the reaction (Cp)* → cyclo[CCHCHCHCH]* + H* on Ru(10-15) by RPBE//rev-vdW-DF2 → activation energy from the adsorbed reactant 0.71 eV
gas-phase ligand exchange RhCp(CO)2 + Al(CH3)3 → Rh(CH3)(CO)2 + Al(CH3)2Cp by ωB97X-D3(BJ) → Rh–C interatomic distance for the bond that reacts in the first reactant 2.23 angstrom, Rh–C Mayer bond order in the first reactant (reacting bond) 1.68, Hirshfeld partial charge on the Rh atom of the first reactant 0.21 e, r(Al-C) for the reacting bond of reactant 2 1.96 angstrom, Al-C Mayer BO (reacting bond, reactant 2) 1.05, q_Hirshfeld(Al) in reactant 2 0.59 e
HfO2 with an interfacial layer of SiO2 on Si0.75Ge0.25(001) strained to match silicon, O atom (bonded to 2 Si at 1.65 to 1.66 Å with an angle of 148°; 1.7 Å from the defect's centre; 0.1 Å into the Si0.75Ge0.25 from the Si0.75Ge0.25/SiO2 interface at the channel's upper face) at a Si dangling bond (backed by one Ge, one O and one Si) (charge 0; spin moment 1 μB; 0.6 Å into the Si0.75Ge0.25 from the Si0.75Ge0.25/SiO2 interface at the channel's upper face) in a stack by PBEsol ΔSCF on HSE06 geometries (remark: atoms' shifts narrowly missed their lab check; one small model of the interface; the alloy is an ordered stand-in; the mean of any spin-split line; includes this model's interface dipole) → O 1s XPS chemical shift from the mean line inside the amorphous SiO2 on the top face of the channel in the defect-free stack -1.14 eV
amorphous SiO2 after drying, with 1.4 free OH/nm² and exposed, strained Si centers, surface Si atom (bonded to 3 O, and to Cl of the adsorbate; 1.2 Å below the adsorbate-free surface's top heavy atom) beside reacted AlCl3 (split into AlCl2 (on O) and Cl (on Si)), areal coverage of 0.69 per square nanometer by PBEsol ΔSCF on r2SCAN+rVV10 geometries (remark: its lab check passed, but had no case like this; one small patch, and a learned potential made the glass; the surface is metastable, as it has a lower form; other products may be lower) → Si 2p3/2 core-level binding energy (CLBE, from the surface's pre-adsorption vacuum level, aligned to one measured peak) 108.82 eV, silicon 2p3/2 core-electron binding energy shift (ΔCEBE) from the same level in the substrate 0.25 eV
a-InGaZnO4 cooled at a rate of 3 × 10¹² K/s, O atom (bonded to 2 In and 1 Ga; 2.75 Å from the defect) at an O vacancy holding one H (charge -1; as H on metal; the missing O was bonded to 2 Ga and 1 Zn; nearest metals Ga at 1.6 Å, Zn at 1.7 Å, Ga at 2.1 Å, Ga at 3.1 Å and Zn at 3.5 Å) by r²SCAN (remark: such values missed their lab check; a learned potential made the glass; it may ionize in a larger cell; metals trap two of the electrons, and in HSE06 such forms are almost never as stable as charge +1) → C_Q (e²qQ/h) of ¹⁷O 5.72 MHz, asymmetry parameter of the nuclear quadrupole interaction 0.46
4H-SiC, hydrogen-on-carbon substitution, 4H, C k site, +1 charge state, off-center H, free-carrier scattering neglected, defect concentration 1×10²⁰ cm⁻³ by r2SCAN + T-matrix and Boltzmann transport (remark: this method missed its lab check on dopants that give free carriers; the defect's scattering is probably a little low) → mean phonon-defect scattering rate at 2 THz (force-constant perturbation only) 7.4 ns⁻¹, mean phonon-defect scattering rate at 3 THz (force-constant perturbation only) 260 ns⁻¹, mean phonon-defect scattering rate at 4 THz (force-constant perturbation only) 150 ns⁻¹, mean phonon-defect scattering rate at 6 THz (force-constant perturbation only) 210 ns⁻¹, mean phonon-defect scattering rate at 8 THz (force-constant perturbation only) 160 ns⁻¹, mean phonon-defect scattering rate at 12 THz (force-constant perturbation only) 110 ns⁻¹
one layer of pseudomorphic Co on Cu(100) by GGA-PBEsol (remark: the added element's arrangement is assumed) → surface d-band centre of Co, referenced to the Fermi energy -1.38 eV
clean C54-TiSi2(001), reaction [C6H6N]* + MoCl5 → Cl* + [C6H6N]MoCl4 at a full inhibitor layer of aniline (bound by aniline → C6H6N* + H*; 4.5 per nm²), A = 1.57 nm² per cell by r2SCAN+rVV10 (remark: not checked against measurements; the slab has a lower form) → adsorbed-product state energy with respect to the isolated reactants 0.70 eV, ΔE_r for non-interacting reactants going to non-interacting products -0.57 eV
the gas-phase dissociative electron attachment e⁻ + PO2(OH) → PO(OH)⁻ + O by CCSD(T)//ωB97X-D3(BJ) (remark: not checked against measurements) → 0 K thermochemical threshold energy 4.64 eV
reaction Ru(EtCp)2* + H* → Ru(EtCp)* + EtCpH* on Al-terminated RuAl(100), EtCpH: 1-ethylcyclopentadiene by optB88-vdW//rev-vdW-DF2 (remark: this method puts whole depositions too far uphill) → ΔE_rxn (species adsorbed separately) -1.84 eV
the gas-phase reaction ZrCl4(AsH3) → ZrCl4 + AsH3 by PBE0-D3(BJ) → reactant Zr-As distance to the leaving group 2.996 angstrom, total Wiberg-Mayer bond order to the leaving ligand 0.31, relaxed force constant of the bond that breaks 36 N/m, Bader fragment charge of the leaving ligand before dissociation 0.09 e, electronic dissociation energy to unrelaxed fragments 61 kJ mol⁻¹
Sc2O3 with an amorphous structure, reaction Sc-O + H2O → Sc-OH + H-O of one molecule with one Sc-O bond, for one 2.02 Å Sc–O bond chosen for its low-energy transition state, attacked Sc coordinated by 6 O, leaving O by 3 Sc, Sc–O–Sc angles 98° and 123° to that bond by r2SCAN+rVV10 (remark: this method missed its lab check on reaction energies; a learned potential made the glass; other bonds change too; the search is unsure in glasses with a metal; the attacked bond doesn't fully break) → reaction Gibbs energy at 25 °C and 1 bar partial pressure of each gas -0.17 eV, reaction Gibbs energy at 400 °C and 1 bar partial pressure of each gas 0.49 eV, reaction Gibbs energy at 900 °C and 1 bar partial pressure of each gas 1.33 eV